Computed values

| formula | symmetry | functional | V/N [Å^3/atom] |
|---|---|---|---|
| AgAuCu3In | P3m1 | DFT-PBEsol | 14.7 |